Computed values

According to RPBE//rev-vdW-DF2, the reaction MoHCp(CO)3* → MoHCp(CO)2* + CO* on Mo(110) precovered with 11.4 H per nm² (1.75 nm² of surface per periodic cell) (remark: it may split as it lands; the saddle has no imaginary mode on a rigid slab; DFT didn't follow the whole path; the saddle is mainly another motion than the bond's breaking; the top lies below the separated reactants or products) has a barrier height from the adsorbed reactant to the transition state of -0.03 eV.
At the RPBE//rev-vdW-DF2 level, the reaction HfH(cyclo[CCHCHCHCH])CpCl* → HfH(cyclo[CCHCHCHCH])Cl* + (Cp)* on Hf/N-terminated HfN(100) (remark: the barrier may be far too high, as the path may not begin at the reactant's lowest pose; the saddle is mainly another motion than the bond's breaking) shows a barrier height from the adsorbed reactant to the transition state of 0.77 eV.
According to rev-vdW-DF2, the surface reaction CH₃CH₂OH_ads → CH₃CH₂O_ads + H_ads on Ir(111) with 7.8 × 10¹⁴ cm⁻² of preadsorbed Cl (1.03 nm² of surface per periodic cell) (remark: this method missed its lab check on clean surfaces' barriers; the layer rearranges into a higher form than its reference, and a lower one may exist; the search may have missed a lower arrangement of the layer) has a barrier height from the adsorbed reactant to the transition state of 1.36 eV, a reverse reaction barrier with respect to separately adsorbed products of 0.40 eV, a TS energy vs. gas-phase reactant of 0.67 eV and a difference in gas-referenced transition-state energy between the covered and clean surfaces (covered − clean) of 0.75 eV.
According to r2SCAN+rVV10//rev-vdW-DF2, the reaction Ni(iPr-dad)* → Ni(CH3CH(CH3)NCHCHNC(CH3)CH3)* + H* on Al-terminated Ni2Al3(10-11) (iPr-dad: 1,4-diisopropyl-1,4-diazabutadiene) (remark: the same calculation in rev-vdW-DF2 missed its lab check) has a barrier height from the adsorbed reactant to the transition state of 0.85 eV.
At the r2SCAN+rVV10//rev-vdW-DF2 level, the reaction CuCl* → Cu* + Cl* on Al/Cu-terminated η2-CuAl(001) (axes b < c < a) (remark: the same calculation in rev-vdW-DF2 missed its lab check) shows a barrier height from the adsorbed reactant to the transition state of 0.60 eV and a TS energy vs. gas-phase reactant of -3.27 eV.
According to r2SCAN+rVV10//rev-vdW-DF2, the step Ru(acac)2(CO)₂* → Ru(CH₃C(O)CHC(CH₂)O)(acac)(CO)₂* + H* on the (101̄5) face of ruthenium precovered by 5.9 Si atoms per nm² (1.69 nm² cell, acac: acetylacetonate) (remark: the same calculation in rev-vdW-DF2 missed its lab check on clean surfaces' barriers) has a barrier height from the adsorbed reactant to the transition state of 0.41 eV and a TS energy vs. gas-phase reactant of -1.99 eV.
At the RPBE//rev-vdW-DF2 level, the surface reaction Ta(CH₃)₃Cl₂* → Ta(CH₂)(CH₃)₂Cl₂* + H* over Al-terminated Al₃Ta(110) with a preadsorbed H density of 17.2 per nm² (1.4 nm² of surface per periodic cell) (remark: the surface itself rearranges; the layer rearranges into a higher form than its reference, and a lower one may exist; the search may have missed a lower arrangement of the layer; may include a further rebuilding of the surface; a lower path may have been missed; the reactant is unbound in this method, so this means little) shows a barrier height from the adsorbed reactant to the transition state of 1.74 eV.
At the optB88-vdW//rev-vdW-DF2 level, the reaction CH4* → CH3* + H* on Si-terminated PtSi(011) (axes b < a < c) precovered with 3.8 CH3 per nm² (1.58 nm² cell) (remark: the same calculation in rev-vdW-DF2 missed its lab check on clean surfaces' barriers) shows a barrier height from the adsorbed reactant to the transition state of 1.54 eV, a reverse reaction barrier with respect to separately adsorbed products of 2.42 eV, a TS energy vs. gas-phase reactant of 1.31 eV and a difference in gas-referenced transition-state energy between the covered and clean surfaces (covered − clean) of 0.13 eV.
At the RPBE//rev-vdW-DF2 level, RuH₂(PF₃)₄* → RuH₂(PF₃)₃* + PF₃* on H-precovered, Al-terminated RuAl(100) (13.6 H/nm²) (1.61 nm² of surface per periodic cell) (remark: an adsorbed state may be short-lived; it may split as it lands; only an estimate, as no saddle converged) shows a barrier height from the adsorbed reactant to the transition state of 1.09 eV.
According to r2SCAN+rVV10//rev-vdW-DF2, SiH₂Cl₂* dissociation into SiH₂Cl* and Cl* on Si-terminated NiSi₂(111) with 15.6 preadsorbed Ni atoms per nm² (1.15 nm² of surface per periodic cell) (remark: the same calculation in rev-vdW-DF2 missed its lab check on clean surfaces' barriers; an adsorbed state may be short-lived; it may split as it lands) has a barrier height from the adsorbed reactant to the transition state of 0.18 eV.
According to RPBE//rev-vdW-DF2, the reaction H₂* → 2 H* on Si-terminated tetragonal WSi₂(112) precovered with 7.2 F per nm² (1.24 nm² of surface per periodic cell) (remark: the surface itself rearranges; may include a further rebuilding of the surface) has a barrier height from the adsorbed reactant to the transition state of 1.18 eV, a reverse reaction barrier with respect to separately adsorbed products of 1.53 eV, a TS energy vs. gas-phase reactant of 1.21 eV and a difference in gas-referenced transition-state energy between the covered and clean surfaces (covered − clean) of 0.45 eV.
According to RPBE//rev-vdW-DF2, hydrogen transfer from adsorbed CHOH to the Si-terminated HfSi(210) surface (b < c < a setting) to form adsorbed HCO has a barrier height from the adsorbed reactant to the transition state of 0.79 eV.
At the RPBE//rev-vdW-DF2 level, the reaction Al(N(CH3)2)(dmap)* → Al(N(CH3)2)* + dmap* on Al-terminated NiAl(100) (dmap: 1-dimethylamino-2-propoxide) (remark: only an estimate, as no saddle converged) shows a barrier height from the adsorbed reactant to the transition state of 0.84 eV.
At the rev-vdW-DF2 level, SiCl₄* dissociating to SiCl₃* + Cl* on Co/Si-terminated CoSi(100) at 0.6 iPr-dad/nm² (1.56 nm² cell, iPr-dad: 1,4-diisopropyl-1,4-diazabutadiene) (remark: this method missed its lab check on clean surfaces' barriers; DFT didn't follow the whole path) shows a barrier height from the adsorbed reactant to the transition state of 0.27 eV.
At the RPBE//rev-vdW-DF2 level, the surface reaction MoOCl₄(ad) → MoOCl₃(ad) + Cl(ad) on the Si termination of tetragonal MoSi₂(112) in the presence of preadsorbed Si (16.9 atoms per nm²) (1.24 nm² of surface per periodic cell) (remark: the surface itself rearranges; the layer rearranges into a lower form than its reference; the layer has a lower arrangement that the search missed; the barrier may be too high, as the path starts above the reactants' lowest state; the saddle has no imaginary mode on a rigid slab; counts from the reactant's rearranged layer; the saddle is mainly another motion than the bond's breaking; the top lies below the separated reactants or products) shows a barrier height from the adsorbed reactant to the transition state of -0.03 eV.
At the optB88-vdW//rev-vdW-DF2 level, N₂H₄(ads) → NH₂NH(ads) + H(ads) on Rh(111) at a CO precoverage of 9.9 nm⁻² (1.01 nm² of surface per periodic cell) (remark: the same calculation in rev-vdW-DF2 missed its lab check on clean surfaces' barriers) shows a barrier height from the adsorbed reactant to the transition state of 1.50 eV, a reverse reaction barrier with respect to separately adsorbed products of 1.23 eV and a difference in gas-referenced transition-state energy between the covered and clean surfaces (covered − clean) of 0.24 eV.